{"compound": "cubic Ca₂AuAg", "space_group": "Fm-3m, no. 225", "method": "HSE06", "density of states N(E) averaged over approximately E_F ± 0.4 eV [states/eV per atom]": 0.537}
{"compound": "tetragonal CsIF (110) surface", "space_group": "I4/mmm, no. 139", "system": "12.3 Å film", "method": "HSE12", "VBM depth below vacuum [eV]": 6.08}
{"compound": "monoclinic Y₄GaAu₃", "space_group": "Cm, no. 8", "method": "PET-OMAD-S (machine-learned potential)", "cell volume per atom [Å^3/atom]": 23.0}
{"compound": "monoclinic Pb₃Sn₂S₂Te₃ (010) surface", "space_group": "Cm, no. 8", "system": "4.4 Å film", "method": "r²SCAN", "electron affinity (EA) [eV]": 3.34}
{"compound": "tetragonal MnCo₃Ga₄", "space_group": "P4/mmm, no. 123", "system": "Fe incorporated on the Co sublattice (8-fold site), 1 in 12", "method": "PET-OMat-S (machine-learned potential)", "ΔE_sub [eV]": 0.39}
{"compound": "orthorhombic Li₃ClI₂ (100) surface", "space_group": "Imm2, no. 44", "system": "8.6 Å film", "method": "BEEF-vdW", "electron affinity (EA) [eV]": 2.35}
{"compound": "Na4SeS3", "space_group": "P3m1", "method": "SevenNet-0 (machine-learned potential)", "bulk modulus K [GPa]": 21}
{"compound": "monoclinic ordered PbS₀.₆₂₅Se₀.₃₇₅", "space_group": "Cm, no. 8", "system": "Sb incorporated on the Se sublattice (site 3 of 3), 11.1% Sb", "method": "r²SCAN+rVV10", "calculated largest E_g near the Fermi energy [eV]": 0.473, "calculated highest occupied to lowest unoccupied eigenvalue gap [eV]": 0.000}
{"compound": "Ti2Sn", "space_group": "I4/mmm", "system": "(001) surface, 13.5 Å film", "method": "vdW-DF2", "electron work function [eV]": 2.84}
{"compound": "CrRu5Si4", "space_group": "P4/mmm", "system": "(101) surface, 8.5 Å film", "method": "r²SCAN", "remark": "not the ground state; doubtful", "surface formation energy [J m⁻²]": 2.81}
{"compound": "monoclinic ordered In₀.₅Ga₀.₅AlO₃ (001) surface", "space_group": "C2/c, no. 15", "system": "7.8 Å film", "method": "r²SCAN", "surface formation energy [J m⁻²]": 1.50}
{"compound": "tetragonal Fe₆Co₂N (101) surface", "space_group": "I4/mmm, no. 139", "system": "16.5 Å film", "method": "HSE06", "total magnetic moment per atom [μB/atom]": 2.40}